First-principles data

Crystal  Space group  Case  Method  Remark  Anisotropic component (A∥ − A_iso)/2 of the ⁹¹Zr hyperfine tensor [MHz]
ordered Hf0.5Zr0.5O2  #7  (Ti_Hf + La_Zr) complex, polar orthorhombic phase, Hf and Zr in alternate (001) planes, charge -2, spin 1/2, about C1 symmetry, nucleus: Zr with 7 O at 2.05 to 2.26 Å, 3.47 Å from the atom with the most spin  DD-PBE0 on HSE06 geometries  hardly checked against measurements for such a metal; the isotropic part lacks core polarization  -0.23
monoclinic ZrO2  P21/c  Mg on Zr's site next to Ta on Zr's site, charge -2, spin 1/2, about C1 symmetry, nucleus: Zr with 7 O at 1.98 to 2.37 Å, 3.87 Å from the atom with the most spin  r2SCAN on HSE06 geometries  hardly checked against measurements for such a metal; the isotropic part lacks core polarization; in a test radical the isotropic part was over 25% off the all-electron value  1.44